Crystal; Space group; Functional; Bulk modulus B [GPa]
Ti2MoIrSi4; Pm, No. 6; PET-MAD-S 1.6 (machine-learned potential); 166